First-principles data

| formula | symmetry | theory | energy of formation [eV/atom] |
|---|---|---|---|
| Na2TaNbO6 | R3m | MACE-MPA-0+D3(BJ) (machine-learned potential) | -2.72 |